crystal  symmetry  system  functional  remark  net spin moment of the cell [μB]  largest spin moment on one atom [μB]
AlGaO3  R32  Pb substituting for Ga (PbGa), 1 in 8  DFT-LDA  -  0.925  0.224
3C-germanium carbide  -  B substituting for C (BC), 1 in 16  DFT (PBE)  doubtful  0.314  0.013